Calculated properties

CdInBr3 (Pnma, no. 62), tellurium incorporated on the bromine sublattice (2-fold site), 1 out of 24 | r²SCAN | energy of substitution: 1.89 eV
ScCoAl5 (P4/mmm), Au substituting for Co, 1 in 4 | r²SCAN | energy of substitution: 0.57 eV
Fe3Al2Si3 (P-1), Pd substituting for Al (13-fold site), 1 in 8 | r²SCAN | energy of substitution: 1.45 eV
phenacite-type Ge3N4, copper incorporated on the germanium sublattice, 1 out of 18 | MS0 (remark: doubtful: it includes the strain energy of another functional's geometry) | energy of substitution: 4.87 eV
AlN (Fm-3m), Li substituting for Al, 1 in 27 | SCAN (remark: doubtful: it includes the strain energy of another functional's geometry) | energy of substitution: 4.23 eV
cubic double perovskite NbAlSr2O6, copper incorporated on the niobium sublattice, 1 out of 4 | vdW-DF-C09 (remark: doubtful: it includes the strain energy of another functional's geometry) | energy of substitution: 11.48 eV
Ge4SiC (I-4m2, no. 119), aluminum incorporated on the germanium sublattice (next to 2 C and 2 Ge), 1 out of 20 | HSE06 | energy of substitution: -0.59 eV
SnSc3O (C2/m, no. 12), titanium incorporated on the tin sublattice, 1 out of 6 | WC (remark: doubtful: it includes the strain energy of another functional's geometry) | energy of substitution: 1.47 eV